{"compound": "isolated magnesium adatom at an A step on Mg(0001)", "method": "transition-state theory on r²SCAN+rVV10", "remark": "this method missed its lab check on barriers", "hop-over (roll-over) step-descent rate per path at 25 °C [s⁻¹]": 8.8e+09, "hop-over (roll-over) step-descent rate per path at 100 °C [s⁻¹]": 3e+10, "hop-over (roll-over) step-descent rate per path at 250 °C [s⁻¹]": 1.2e+11}
{"compound": "single Au adatom at an A step (with a square microfacet) of Ir(111)", "method": "transition-state theory on PBEsol with r²SCAN+rVV10's prefactor", "remark": "the same calculation in r2SCAN+rVV10 missed its lab check on barriers; only a scale, as the barrier is under 3 kT", "hop-over (roll-over) step-descent rate per path at 100 °C [s⁻¹]": 5e+10, "hop-over (roll-over) step-descent rate per path at 250 °C [s⁻¹]": 1.2e+11, "hop-over (roll-over) step-descent rate per path at 400 °C [s⁻¹]": 1.9e+11}
{"compound": "single Cu adatom at a densely packed step edge of Pd(100)", "method": "transition-state theory on r²SCAN+rVV10 with PBEsol's prefactor", "remark": "this method missed its lab check on barriers; the slab's magnetism may be an artefact", "hop-over (roll-over) step-descent rate per path at 25 °C [s⁻¹]": 4e-05, "hop-over (roll-over) step-descent rate per path at 100 °C [s⁻¹]": 0.10, "hop-over (roll-over) step-descent rate per path at 250 °C [s⁻¹]": 810, "hop-over (roll-over) step-descent rate per path at 400 °C [s⁻¹]": 120000}
{"compound": "isolated Cr(ads) at step B (triangular microfacet) of Hf(0001)", "method": "transition-state theory on PBEsol", "remark": "the same calculation in r2SCAN+rVV10 missed its lab check on barriers", "hop-over (roll-over) step-descent rate per path at 25 °C [s⁻¹]": 1.6e-06, "hop-over (roll-over) step-descent rate per path at 100 °C [s⁻¹]": 0.0073, "hop-over (roll-over) step-descent rate per path at 250 °C [s⁻¹]": 110, "hop-over (roll-over) step-descent rate per path at 400 °C [s⁻¹]": 22000}
{"compound": "single Ta adatom at a densely packed step edge of Cu(100)", "method": "transition-state theory on PBEsol with r²SCAN+rVV10's prefactor", "remark": "the same calculation in r2SCAN+rVV10 missed its lab check on barriers; the adatom is metastable, as it's lower once it enters or rearranges the surface; functionals disagree on its spin", "hop-over (roll-over) step-descent rate per path at 25 °C [s⁻¹]": 2.7e-16, "hop-over (roll-over) step-descent rate per path at 100 °C [s⁻¹]": 1.2e-10, "hop-over (roll-over) step-descent rate per path at 250 °C [s⁻¹]": 0.00034, "hop-over (roll-over) step-descent rate per path at 400 °C [s⁻¹]": 1.3}
{"compound": "isolated Mn(ads) at step B (triangular microfacet) of Os(0001)", "method": "transition-state theory on RPBE with r²SCAN+rVV10's prefactor", "remark": "the same calculation in r2SCAN+rVV10 missed its lab check on barriers", "hop-over (roll-over) step-descent rate per path at 25 °C [s⁻¹]": 15000, "hop-over (roll-over) step-descent rate per path at 100 °C [s⁻¹]": 680000, "hop-over (roll-over) step-descent rate per path at 250 °C [s⁻¹]": 5.3e+07, "hop-over (roll-over) step-descent rate per path at 400 °C [s⁻¹]": 5.9e+08}
{"compound": "single Al adatom at an A step (with a square microfacet) of Ti(0001)", "method": "transition-state theory on PBEsol", "remark": "the same calculation in r2SCAN+rVV10 missed its lab check on barriers", "hop-over (roll-over) step-descent rate per path at 25 °C [s⁻¹]": 6e-07, "hop-over (roll-over) step-descent rate per path at 100 °C [s⁻¹]": 0.0041, "hop-over (roll-over) step-descent rate per path at 250 °C [s⁻¹]": 96, "hop-over (roll-over) step-descent rate per path at 400 °C [s⁻¹]": 26000}
{"compound": "a single Cr adatom at a close-packed step of Ag(100)", "method": "transition-state theory on RPBE with r²SCAN+rVV10's prefactor", "remark": "the same calculation in r2SCAN+rVV10 missed its lab check on barriers", "hop-over (roll-over) step-descent rate per path at 25 °C [s⁻¹]": 940, "hop-over (roll-over) step-descent rate per path at 100 °C [s⁻¹]": 80000, "hop-over (roll-over) step-descent rate per path at 250 °C [s⁻¹]": 1.3e+07, "hop-over (roll-over) step-descent rate per path at 400 °C [s⁻¹]": 2.1e+08}
{"compound": "isolated Pt(ads) at step B (triangular microfacet) of Ru(0001)", "method": "transition-state theory on r²SCAN+rVV10 with PBEsol's prefactor", "remark": "this method missed its lab check on barriers; the program warned about an electronic state; the slab's magnetism may be an artefact", "hop-over (roll-over) step-descent rate per path at 25 °C [s⁻¹]": 160000, "hop-over (roll-over) step-descent rate per path at 100 °C [s⁻¹]": 4e+06, "hop-over (roll-over) step-descent rate per path at 250 °C [s⁻¹]": 1.5e+08, "hop-over (roll-over) step-descent rate per path at 400 °C [s⁻¹]": 1.1e+09}
{"compound": "isolated Cr(ads) at step B (triangular microfacet) of Au(111)", "method": "transition-state theory on RPBE with r²SCAN+rVV10's prefactor", "remark": "the same calculation in r2SCAN+rVV10 missed its lab check on barriers", "hop-over (roll-over) step-descent rate per path at 25 °C [s⁻¹]": 2.7e+06, "hop-over (roll-over) step-descent rate per path at 100 °C [s⁻¹]": 4.2e+07, "hop-over (roll-over) step-descent rate per path at 250 °C [s⁻¹]": 9.6e+08, "hop-over (roll-over) step-descent rate per path at 400 °C [s⁻¹]": 5.4e+09}
{"compound": "single Al adatom at a densely packed step edge of Ta(110)", "method": "transition-state theory on PBEsol", "remark": "the same calculation in r2SCAN+rVV10 missed its lab check on barriers", "hop-over (roll-over) step-descent rate per path at 25 °C [s⁻¹]": 0.0021, "hop-over (roll-over) step-descent rate per path at 100 °C [s⁻¹]": 2.6, "hop-over (roll-over) step-descent rate per path at 250 °C [s⁻¹]": 8800, "hop-over (roll-over) step-descent rate per path at 400 °C [s⁻¹]": 800000}
{"compound": "single Au adatom at a densely packed step edge of Nb(110)", "method": "transition-state theory on PBEsol", "remark": "the same calculation in r2SCAN+rVV10 missed its lab check on barriers", "hop-over (roll-over) step-descent rate per path at 25 °C [s⁻¹]": 4900, "hop-over (roll-over) step-descent rate per path at 100 °C [s⁻¹]": 220000, "hop-over (roll-over) step-descent rate per path at 250 °C [s⁻¹]": 1.8e+07, "hop-over (roll-over) step-descent rate per path at 400 °C [s⁻¹]": 2e+08}
{"compound": "single Sb adatom at an A step (with a square microfacet) of Co(0001)", "method": "transition-state theory on RPBE", "remark": "the same calculation in r2SCAN+rVV10 missed its lab check on barriers", "hop-over (roll-over) step-descent rate per path at 25 °C [s⁻¹]": 480, "hop-over (roll-over) step-descent rate per path at 100 °C [s⁻¹]": 38000, "hop-over (roll-over) step-descent rate per path at 250 °C [s⁻¹]": 5.4e+06, "hop-over (roll-over) step-descent rate per path at 400 °C [s⁻¹]": 8.5e+07}
{"compound": "a single Mo adatom at an A step (with a square microfacet) of Al(111)", "method": "transition-state theory on r²SCAN+rVV10", "remark": "this method missed its lab check on barriers; the adatom is metastable, as it's lower once it enters or rearranges the surface", "hop-over (roll-over) step-descent rate per path at 25 °C [s⁻¹]": 0.25, "hop-over (roll-over) step-descent rate per path at 100 °C [s⁻¹]": 120, "hop-over (roll-over) step-descent rate per path at 250 °C [s⁻¹]": 140000, "hop-over (roll-over) step-descent rate per path at 400 °C [s⁻¹]": 7e+06}
{"compound": "a single Co adatom at a close-packed step of Ni(100)", "method": "transition-state theory on r²SCAN+rVV10 with RPBE's prefactor", "remark": "this method missed its lab check on barriers", "hop-over (roll-over) step-descent rate per path at 25 °C [s⁻¹]": 1.5e-08, "hop-over (roll-over) step-descent rate per path at 100 °C [s⁻¹]": 0.00020, "hop-over (roll-over) step-descent rate per path at 250 °C [s⁻¹]": 9.3, "hop-over (roll-over) step-descent rate per path at 400 °C [s⁻¹]": 3700}
{"compound": "single Mg adatom at an A step (with a square microfacet) of Re(0001)", "method": "transition-state theory on r²SCAN+rVV10", "remark": "this method missed its lab check on barriers", "hop-over (roll-over) step-descent rate per path at 25 °C [s⁻¹]": 31000, "hop-over (roll-over) step-descent rate per path at 100 °C [s⁻¹]": 1.2e+06, "hop-over (roll-over) step-descent rate per path at 250 °C [s⁻¹]": 8.6e+07, "hop-over (roll-over) step-descent rate per path at 400 °C [s⁻¹]": 8.9e+08}
{"compound": "a single Pd adatom at a close-packed step of Rh(100)", "method": "transition-state theory on RPBE with PBEsol's prefactor", "remark": "the same calculation in r2SCAN+rVV10 missed its lab check on barriers", "hop-over (roll-over) step-descent rate per path at 25 °C [s⁻¹]": 0.0019, "hop-over (roll-over) step-descent rate per path at 100 °C [s⁻¹]": 2.2, "hop-over (roll-over) step-descent rate per path at 250 °C [s⁻¹]": 6700, "hop-over (roll-over) step-descent rate per path at 400 °C [s⁻¹]": 570000}